Computed values

Q: What does DFT (PBEsol) give for substitutional Ta on the Si sublattice paired with a single Si vacancy in Ta2Si (ditantalum silicide) (I4/mcm) (remark: the same calculation in r2SCAN missed its lab check on diffusion in compounds)?
A: The effective E_f of the defect in stoichiometric material at 300 °C is 4.91 eV.

Task: estimate the HSE06-D3//r2SCAN+rVV10 result for benzene adsorbed on 4H-SiC(0001), with one OH on each top Si atom (coverage 1.02 per nm², intact) (remark: not checked against measurements; an idealized termination).
Answer: adsorption energy (negative if bound) -0.46 eV

Q: What does r2SCAN+rVV10//rev-vdW-DF2 give for the decomposition of *Al(C2H5)3 to *Al(C2H5)2 and *C2H5 over Al-terminated θ-CuAl2(001) already covered by 21.9 Cu adatoms per nm² (slab area 1.46 × 10⁻¹⁴ cm² per cell) (remark: the same calculation in rev-vdW-DF2 missed its lab check on clean surfaces' barriers; the layer has a lower arrangement that the search missed; the surface itself rearranges; counts from the reactant's rearranged layer; the layer is metastable)?
A: The E_TS relative to the gas-phase reactant is -2.11 eV and the E_TS(covered) − E_TS(clean), both relative to the gas phase is -0.82 eV.

Task: estimate the r2SCAN + T-matrix and Boltzmann transport result for N(i) in diamond cubic elemental silicon (net charge +1 per defect, number density 1 x 10^20/cm^3, scattering by free charge carriers excluded) (remark: this method missed its lab check on dopants that give free carriers; rough, as an atom is too loosely held to be harmonic).
Answer: lattice thermal conductivity κ_L at 300 K for a boundary mean free path of 20 nm 13.5 W/mK, lattice thermal conductivity κ_L at 300 K for a boundary mean free path of 100 nm 25.8 W/mK and lattice thermal conductivity κ_L at 300 K for a boundary mean free path of 1000 nm 38.3 W/mK

Q: What does transition-state theory on r2SCAN-D4//PBE0-D3(BJ) give for the gas-phase reaction Sn(NEtMe)4 → Sn(NHMe)(NEtMe)3 + C2H4 (remark: not checked against measurements)?
A: The common logarithm of the unimolecular rate coefficient in the high-pressure limit (s⁻¹), 200 °C is -13.9, the common logarithm of the unimolecular rate coefficient in the high-pressure limit (s⁻¹), 300 °C is -9.2 and the common logarithm of the unimolecular rate coefficient in the high-pressure limit (s⁻¹), 400 °C is -5.8.

Q: What does transition-state theory on HSE06-D3(BJ)//r2SCAN+rVV10 give for the reaction O-H* + Ru(EtCp)2 → O-Ru(EtCp)* + EtCpH (Ru(EtCp)2 = bis(ethylcyclopentadienyl)ruthenium) at a full inhibitor layer of 1,3-dimethylimidazol-2-ylidene (bound by IMe + H* → C5H9N2*; 0.7 per nm²) on amorphous SiO2 with a methylated surface, used as a model of SiOCH, having 2.8 Si-CH3 and 1.4 OH per square nanometer (supercell area 1.45 nm², p_gas = 10 Pa) (remark: not checked against measurements; one patch of a glass that a learned potential made; the slab may have a lower form; with estimated vibrations)?
A: The log10(net TOF / s⁻¹) at 150 °C, without competing reactions is -20.8, the log10(net TOF / s⁻¹) at 250 °C, without competing reactions is -16.3 and the log10(net TOF / s⁻¹) at 350 °C, without competing reactions is -13.6.

Q: What does RPBE//rev-vdW-DF2 give for atomic zinc overlayer on the rhodium (111) surface (slab area 1.01 × 10⁻¹⁴ cm² per cell) (remark: not checked against measurements; at best metastable in rev-vdW-DF2; lies above a mixture of thinner and denser layers in rev-vdW-DF2)?
A: The average chemisorption or physisorption energy per adsorbate at 17.9 per nm², negative if bound is -1.16 eV.

Q: What does r2SCAN with HSE06 band edges give for Ti(Hf) in o-hafnium(IV) oxide (Pca2_1) (remark: this method missed its lab check)?
A: The lowest stable net charge is -2 e.

Task: estimate the RPBE + transition-state theory with a kT/h prefactor result for a Si DB backed by three Si atoms near the Si(001)/Si2N2O interface (1.0 Å into the Si from interface 2, total charge 0, reaction: Si• + H2 → Si-H + H) (remark: one path at one site in one model; the released atom ends up bonded, not free; an end point may not be fully relaxed; the path dips below its end; the same calculation in HSE06 missed its lab check).
Answer: common logarithm of the zero-point-corrected back-reaction rate in s⁻¹ at 125 °C 2.9 and common logarithm of the zero-point-corrected back-reaction rate in s⁻¹ at 400 °C 7.2

Q: What does harmonic transition-state theory on RPBE//rev-vdW-DF2 give for the reaction SiFN(CH3)2* → N(CH3)2* + SiF* on Ni/Si-terminated NiSi(111) (remark: the surface itself rearranges)?
A: The log10 k_fwd (s⁻¹) at 200 °C is 8.1, the log10 k_fwd (s⁻¹) at 300 °C is 9.0 and the log10 k_fwd (s⁻¹) at 400 °C is 9.7.

Q: What does r2SCAN meta-GGA give for Co migration by the interstitial mechanism in NbC (Fm-3m)?
A: The Bader charge of Co in the lowest-energy configuration is 0.13 e, the m_Co, lowest-energy state is 0.0 μ_B, the defect relaxation volume in the ground state is 14.2 Å³, the nearest cobalt-carbon separation in the lowest-energy state is 1.93 Å and the nearest cobalt-niobium separation in the lowest-energy state is 2.27 Å.

Q: What does PBE0-D3(BJ)/SMD//B3LYP-D4 give for H3O⁺-assisted cleavage of the V–O bond by HF in water for the VO(OH)2-OVO(OH)2 cluster model of V2O5 (route starting with metal binding of the new group, in 1 M pre-associated etchant with 3 extra explicit solvent waters) (remark: this method missed its lab check; the change with temperature is unreliable; the metal has fewer neighbors than in many solids, so may react far more easily than its film; the metal may hold too few waters; ωB97M-V's barriers on metals are below measured ones; forms with a further bridge, which can be much lower, were left out)?
A: The log10 of the pseudo-first-order Eyring rate constant per bond in s⁻¹ at 80 °C and 1 mol/L preassociated etchant is 3.8.

Q: What does rev-vdW-DF2 give for a substitutional I impurity at a lattice site 4.6 Å beneath the (111) surface of Pt (remark: this method missed its lab check on pure metals)?
A: The E_sub (I from HI(g) − ½H2(g), Pt to Pt(s)) is 1.96 eV.

Task: estimate the r2SCAN+rVV10 result for perovskite SrTiO3 with 2 Sc for Ti and 1 O vacancy in 8 formula units (lowest arrangement found, stress-free, space group P1, pseudocubic axes a ≤ b ≤ c) (remark: not checked against measurements).
Answer: cell parameter a 3.930 Å, unit cell parameter b 3.939 Å, c 3.958 Å, volume per f.u. 61.28 Å³ and average bond angle at anions shared by neighboring octahedra 168.8 degrees

Q: What does rev-vdW-DF2 give for the reaction CHNH* → CH* + NH* on Al/Co-terminated CoAl(110) (remark: not checked against measurements)?
A: The ΔE of reaction with adsorbates at infinite separation is -0.26 eV.

Q: What does ωB97M-V//ωB97X-D3(BJ) give for the gas-phase dissociation TeH(NMe2)⁻ (in loosely held pieces) → TeH + NMe2⁻ (remark: not checked against measurements)?
A: The energy of dissociation at 0 K is 1.82 eV.

Task: estimate the transition-state theory on optB88-vdW//r2SCAN+rVV10 result for the reaction Ru(tmm)(CO)3 → Ru(tmm)(CO)2* + CO (Ru(tmm)(CO)3 = tricarbonyl(trimethylenemethane)ruthenium) on (0001) surface of β-Si3N4 with 6.0 OH and 6.0 NH groups per square nanometre (supercell area 1.50 nm², p_gas = 10 Pa) (remark: r2SCAN+rVV10 missed its lab check on sticking probabilities; the slab has a lower form; with estimated vibrations).
Answer: Arrhenius activation energy for reaction from the adsorbed state (250 °C) 1.62 eV, log10[k(250 °C)/s⁻¹] for the adsorbed precursor state reacting -2.3, log10 of the reverse rate constant in s⁻¹ at 250 °C 8.0 and decadic logarithm of the reaction probability per incident molecule at 250 °C -13.9

Q: What does HSE06 on r2SCAN geometries give for a Ga atom (neighbours O at 1.83, 1.91 and 2.01 Å; nearest metal Ga at 2.72 Å; 1.63 Å from the defect) with the most spin in its sphere at an O vacancy (charge +1; the missing O was bonded to 2 Ga and 1 Zn; nearest metals Ga at 1.6 Å, Ga at 1.8 Å, Zn at 2.5 Å, Ga at 3.0 Å and Zn at 3.3 Å) in amorphous Ga-Zn oxide (Ga:Zn = 1:1) (remark: not checked against measurements; a learned potential made the glass; this method's Ga and In couplings were 30 to 70% too small in two measured radicals; the isotropic part lacks core polarization; this form is never the stable one in HSE06)?
A: The a_iso for ⁶⁹Ga is 2191 MHz, the ⁶⁹Ga hyperfine tensor principal component with the smallest absolute value is 2127 MHz, the intermediate-magnitude ⁶⁹Ga A-tensor principal component is 2129 MHz and the gallium-69 principal hyperfine parameter A of largest magnitude is 2317 MHz.

Q: What does PBEsol on HSE06 geometries give for Fe(In) in cubic diindium trioxide (charge +2, spin 3/2, on the In site with 6 O at a mean 2.18 Å, about S6 symmetry, nucleus: O with 1 Fe at 1.91 Å and 3 In at 2.25 to 2.33 Å, 1.91 Å from the atom with the most spin, mean of 6 alike)?
A: The isotropic part of the ¹⁷O hyperfine tensor is -3.12 MHz, the electron–nuclear dipolar coupling constant T for ¹⁷O (A∥ = A_iso + 2T) is 3.73 MHz, the ¹⁷O nuclear quadrupole coupling e²Qq/h is -4.93 MHz and the Voronoi spin population of the atom is 0.044 electrons.

Task: estimate the HSE06 hybrid DFT result for Na(Si) in GeSi3 (P-4m2) (ordered alloy, 2g site coordinated by 2 Si and 2 Ge, mean distance 2.38 Å) (remark: this method missed its lab check on levels).
Answer: zero-phonon transition energy for electron capture by the q = +1 defect 0.70 eV, lattice relaxation energy for electron capture by the +1 charge state 0.17 eV, mean energy of the phonons coupled to electron capture by a center of charge +1 24 meV, lower bound on the electron–phonon coupling strength (Huang–Rhys S) for electron capture at defect charge +1 7.2, classical ΔE_b for nonradiative electron capture at charge +1 0.40 eV and free-to-bound emission peak (radiative electron capture, initial q = +1) 0.53 eV

Task: estimate the transition-state theory on HSE06-D3(BJ)//r2SCAN+rVV10 result for acetylacetone (enol) adsorbed on amorphous Al2O3 with 7.2 OH/nm² (supercell area 1.11 nm², p_gas = 10 Pa) (remark: not checked against measurements; one patch of a glass that a learned potential made; the slab has a lower form).
Answer: log10 of the equilibrium site occupancy (fraction of sites) by the intact molecule at 250 °C, neglecting reactions -2.2

Task: estimate the ωB97M-V/SMD//B3LYP-D4 result for the aqueous cleavage of the Si-Si bond of SiH(SiH3)2-SiH3 (a cluster model of silicon) by OH⁻ with N(CH3)4⁺ (3 further explicit waters, etchant at 1 mol/L, its parts already together, associative path) (remark: this method missed its lab check).
Answer: free energy of the pre-reaction complex with respect to the isolated reactants at 25 °C 27.4 kJ mol⁻¹, Gibbs free energy change at 25 °C from the separated reactants to transition state 1 (Si-O bond-forming step) 46.1 kJ mol⁻¹, free-energy difference at 25 °C (first intermediate, an adduct, minus separated reactants) 28.4 kJ mol⁻¹, ΔG‡ of TS2 (Si–Si scission, 25 °C) measured from the separated reactants 52.0 kJ mol⁻¹, relative free energy of the bond-cleaved second intermediate bearing a new group on its center (25 °C, sum of isolated reactants set to zero) 38.7 kJ mol⁻¹ and Gibbs free energy of the product complex relative to the separated reactants at 25 °C -60.8 kJ mol⁻¹

Q: What does ωB97X-D3(BJ) give for gaseous GaH2F⁺ (doublet, rearranged, cation of: fluorodihydridogallium)?
A: The Ga partial atomic charge (Hirshfeld) is 0.76 e, the least positive Hirshfeld partial charge among the hydrogen atoms is 0.02 e, the maximum H partial atomic charge (Hirshfeld) is 0.30 e, the F partial atomic charge (Hirshfeld) is -0.08 e, the net Hirshfeld spin population at the Ga site is 0.69 and the lowest Hirshfeld spin population among the hydrogen atoms is 0.00.

Q: What does ωB97X-D3(BJ) give for the first-order saddle point for formation of Al(CH2)(CH3)Cl and HCl from Al(CH3)2Cl and atomic Cl via gas-phase abstraction (on the S = 1/2 spin surface)?
A: The absolute frequency of the imaginary mode is 278 1/cm, the Al–Cl distance for the extra bond between the two reactants is 2.56 Å, the Al-Cl MBO (additional reactant–reactant bond) is 0.39, the sum of Hirshfeld atomic charges Σq over the fragment from reactant 1 is 0.03 e and the net spin population (α − β) on the first reactant moiety is 0.86.

Q: What does PBE0-D3(BJ) on r2SCAN+rVV10 geometries give for the reaction Si-C + HCl → Si-Cl + H-C of one molecule with one Si-C bond in a-SiCN:H with 39 at.% H (modeled as Si36N22C28H54) (averaged over 3 representative bonds) (remark: the same calculation in r2SCAN+rVV10 missed its lab check on reaction energies; the glass is a bond-switching model; many such bonds gave no path)?
A: The energy of reaction from the separated gas molecule and glass, negative when energetically favored is 0.31 eV.

Q: What does optB88-vdW//rev-vdW-DF2 give for CH3CH(CH2)NCHCNCCH2/δ-Ni2Si(100) (Ni-terminated, axes b < a < c) (remark: the same calculation in rev-vdW-DF2 missed its lab check)?
A: The reaction energy to form it from the gases CH4, NH3 and H2 is 8.28 eV.

Q: What does PBEsol on r2SCAN geometries give for Fe on Al's site at the intrinsic stacking fault on (111) in AlSb (F-43m) (charge 0) (remark: not checked against measurements)?
A: The E_seg at the site nearest the fault plane, negative for binding is -0.011 eV and the E_seg at the most stable site near the fault, negative for binding is -0.020 eV.

Q: What does r2SCAN+rVV10 give for the band of the torsion of NH2 bonded to Ga (the 3rd highest in wavenumber of 4 such; 3 modes per cell) on NH2/NH3-terminated GaN(0001) (3:1 ratio, all surface Ga atoms capped) (computational cell 1.0 nm² in area) (remark: the slab has an unscreened polarization field)?
A: The harmonic vibrational frequency (intensity-weighted average) is 445 1/cm and the harmonic frequency ω of the deuterated analog (D for H) is 334 1/cm.

Q: What does RPBE give for Ru vacancy in Ru (P63/mmc) (remark: the same calculation in r2SCAN missed its lab check on diffusion in compounds, but not in pure metals)?
A: The E_m in the basal plane is 2.21 eV, the E_a for diffusion in the a–b plane, including the defect formation energy is 4.91 eV, the c-axis migration barrier is 2.21 eV and the diffusion activation energy Q along the c axis, E_f + E_m is 4.91 eV.

Task: estimate the r2SCAN-D4/SMD//B3LYP-D4 result for Si–N bond scission by aqueous HF/H3PO4 in the SiN_x model cluster SiF3-NHSiH3 (with 3 extra water molecules treated explicitly, 1 mol L⁻¹ preassembled etchant, via an associative pathway) (remark: this method missed its lab check).
Answer: free energy of the pre-reaction complex with respect to the isolated reactants at 25 °C 22.7 kJ mol⁻¹, ΔG at 25 °C from the separated reactants to the first transition state (Si–F bond formation with hydrogen transfer) 22.7 kJ mol⁻¹, free-energy difference at 25 °C (first intermediate, an adduct, minus separated reactants) -3.0 kJ mol⁻¹, G(TS2) − G(separated reactants) for H transfer at 25 °C -5.8 kJ mol⁻¹, free energy of intermediate 2 (an adduct) with respect to the isolated reactants at 25 °C -22.4 kJ mol⁻¹ and ΔG(isolated reactants → TS3) at 25 °C with the Si-O bond forming in TS3 -16.0 kJ mol⁻¹

Q: What does transition-state theory on RPBE give for an isolated nickel adatom on a two-layer pseudomorphic nickel film on the (0001) surface of cobalt (remark: not checked against measurements; the added element's arrangement is assumed; only a scale, as the barrier is under 3 kT)?
A: The site-to-site jump frequency per path along the easiest direction at 100 °C is 1.8e+11 s⁻¹, the site-to-site jump frequency per path along the easiest direction at 250 °C is 3.8e+11 s⁻¹ and the site-to-site jump frequency per path along the easiest direction at 400 °C is 5.7e+11 s⁻¹.

Q: What does CCSD(T)//ωB97X-D3(BJ) give for the GeCl(NH2)⁺ + Cl + 2e⁻ channel in electron ionization of gaseous GeCl2(NH2) (remark: not checked against measurements)?
A: The E_th (thermochemical, 0 K) is 11.41 eV.